DFT results

r2SCAN+rVV10 predicts that the (110) surface of NaCuC2 (No. 123) (film 10.5 angstroms in thickness) has an ionization potential of 5.32 eV.